DD-PBE0 on HSE06 geometries run on periclase (magnesium oxide), vacancy-F pair (VMg–FO), charge 0, spin 1/2, about C4v symmetry, nucleus: Mg with 6 O at 2.01 to 2.23 Å, 2.23 Å from the atom with the most spin (remark: HSE06, which gave the structure, may spread the hole too far; the isotropic part lacks core polarization) finished: ²⁵Mg isotropic hyperfine coupling constant = 5.01 MHz, axial component b of the ²⁵Mg hyperfine tensor (A_∥ = A_iso + 2b) = -0.95 MHz
DD-PBE0 on HSE06 geometries run on 4H-silicon carbide (P63mc), Mg-C pair (MgSi–CSi), 4H polytype, charge -1, spin 1/2, on the quasi-cubic site of Si and the quasi-cubic site of Si, about C1 symmetry, nucleus: Mg with 4 C at 2.07 to 2.26 Å, part of the defect, 2.26 Å from the atom with the most spin (remark: the isotropic part lacks core polarization) finished: ²⁵Mg isotropic hyperfine coupling constant = 4.40 MHz, axial component b of the ²⁵Mg hyperfine tensor (A_∥ = A_iso + 2b) = -3.03 MHz
DD-PBE0 on HSE06 geometries run on HfZrO4 (HZO) (Pc), W-Mg pair (WHf–MgHf), polar orthorhombic phase, Hf and Zr in alternate (001) planes, charge -1, spin 1/2, about C1 symmetry, nucleus: Mg with 6 O at 2.07 to 2.26 Å, part of the defect, 3.64 Å from the atom with the most spin (remark: the isotropic part lacks core polarization) finished: ²⁵Mg isotropic hyperfine coupling constant = 0.01 MHz, axial component b of the ²⁵Mg hyperfine tensor (A_∥ = A_iso + 2b) = -0.10 MHz
r2SCAN on HSE06 geometries run on wurtzite GaN (P63mc), Li on Ga's site next to Mg on Ga's site, charge -1, spin 1, about Cs symmetry, nucleus: Mg with 4 N at 2.02 to 2.05 Å, part of the defect, 2.04 Å from the atom with the most spin (remark: the isotropic part lacks core polarization) finished: ²⁵Mg isotropic hyperfine coupling constant = 1.82 MHz, axial component b of the ²⁵Mg hyperfine tensor (A_∥ = A_iso + 2b) = -0.34 MHz
PBEsol on HSE06 geometries run on o-hafnium oxide (Pca21), vacancy-Mg pair (VO–MgHf), charge +1, spin 1/2, on the O site with 3 Hf at a mean 2.10 Å, about C1 symmetry, nucleus: Mg with 6 O at 2.05 to 2.27 Å, part of the defect, 2.24 Å from the atom with the most spin (remark: this charge is never the stable one; the electron may be partly the host's own; the isotropic part lacks core polarization) finished: ²⁵Mg isotropic hyperfine coupling constant = 1.58 MHz, axial component b of the ²⁵Mg hyperfine tensor (A_∥ = A_iso + 2b) = -0.20 MHz
PBEsol on HSE06 geometries run on α-quartz silica, Cu-Mg pair (Cu_i–Mg_Si), charge +2, spin 3/2, about C1 symmetry, nucleus: Mg with 4 O at 1.91 to 1.95 Å, part of the defect, 1.95 Å from the atom with the most spin (remark: the isotropic part lacks core polarization) finished: ²⁵Mg isotropic hyperfine coupling constant = 2.50 MHz, axial component b of the ²⁵Mg hyperfine tensor (A_∥ = A_iso + 2b) = 0.06 MHz
r2SCAN on HSE06 geometries run on alpha-alumina (R-3c), Mg-C pair (MgAl–CAl), charge +2, spin 1, about C1 symmetry, nucleus: Mg with 6 O at 1.94 to 2.25 Å, part of the defect, 1.97 Å from the atom with the most spin (remark: the isotropic part lacks core polarization) finished: ²⁵Mg isotropic hyperfine coupling constant = 1.23 MHz, axial component b of the ²⁵Mg hyperfine tensor (A_∥ = A_iso + 2b) = -0.15 MHz
HSE06 run on beta-Ga2O3 (C2/m), Al on Ga's site next to Mg on Ga's site, charge +1, spin 1, on the Ga site with 6 O at a mean 2.00 Å and the Ga site with 6 O at a mean 2.00 Å, about C1 symmetry, nucleus: Mg with 6 O at 1.96 to 2.16 Å, part of the defect, 2.14 Å from the atom with the most spin (remark: the isotropic part lacks core polarization) finished: ²⁵Mg isotropic hyperfine coupling constant = 1.94 MHz, axial component b of the ²⁵Mg hyperfine tensor (A_∥ = A_iso + 2b) = 0.13 MHz
DD-PBE0 on HSE06 geometries run on cubic indium oxide, Mg-Ge pair (MgIn–GeIn), charge +1, spin 1/2, on the In site with 6 O at a mean 2.18 Å and the In site with 6 O at a mean 2.19 Å, about C1 symmetry, nucleus: Mg with 6 O at 2.09 to 2.28 Å, part of the defect, 2.12 Å from the atom with the most spin (remark: a lower, rearranged state exists; the isotropic part lacks core polarization) finished: ²⁵Mg isotropic hyperfine coupling constant = 3.73 MHz, axial component b of the ²⁵Mg hyperfine tensor (A_∥ = A_iso + 2b) = -0.23 MHz
HSE06 run on wurtzite aluminum nitride, Mg-Li pair (MgAl–LiAl), charge 0, spin 3/2, about Cs symmetry, nucleus: Mg with 4 N at 2.00 to 2.08 Å, part of the defect, 2.08 Å from the atom with the most spin (remark: the isotropic part lacks core polarization) finished: ²⁵Mg isotropic hyperfine coupling constant = 0.92 MHz, axial component b of the ²⁵Mg hyperfine tensor (A_∥ = A_iso + 2b) = -0.47 MHz
r2SCAN on HSE06 geometries run on beta-silicon nitride (P63/m), Ti-Mg pair (TiSi–MgSi), charge -1, spin 1/2, about C1 symmetry, nucleus: Mg with 4 N at 1.93 to 2.02 Å, part of the defect, 2.02 Å from the atom with the most spin (remark: the isotropic part lacks core polarization) finished: ²⁵Mg isotropic hyperfine coupling constant = 2.62 MHz, axial component b of the ²⁵Mg hyperfine tensor (A_∥ = A_iso + 2b) = -0.14 MHz